Calculated properties

Task: estimate the DFT-HSE06 result for Au2Ag3Pd5Sn2 (Cm).
Answer: volume 17 Å³/atom

Task: estimate the DFT-HSE06 result for Cs₂BaCdAs₂ (P4̄m2).
Answer: volume 38 Å³/atom

Task: estimate the DFT-PBEsol result for Cs₃KTe₂Cl₈I₄ (P4̄m2).
Answer: volume 35 Å³/atom

Q: What does DFT-r2SCAN give for Ge5Si (P21/m)?
A: The volume is 22 Å³/atom.

Task: estimate the DFT-PBEsol result for BaSr₃Ir₂O₉ (P3̄m1).
Answer: volume 15 Å³/atom

Task: estimate the DFT-HSE06 result for VCrGe2O8 (Imm2).
Answer: volume 9 Å³/atom

Q: What does DFT-r2SCAN give for FeCo₅ (P4/mmm)?
A: The volume is 11 Å³/atom.

Q: What does r2SCAN+D3(BJ) give for Ru3RhPt2 (P3m1)?
A: The volume is 14 Å³/atom.